DFT results

rev-vdW-DF2 predicts that the reaction HBr* → Br* + H* on Sc/Si-terminated ScSi(010) (axes c < a < b) (remark: the saddle is mainly another motion than the bond's breaking) has a r(Br···H) of the scissile bond in the transition structure of 1.50 angstrom, an imaginary frequency of the transition state (magnitude, rigid slab) of 50 cm-1, a q$_{ads}$(TS), net Bader charge of -0.20 e and a ΔZPE‡ (forward) of -0.03 eV.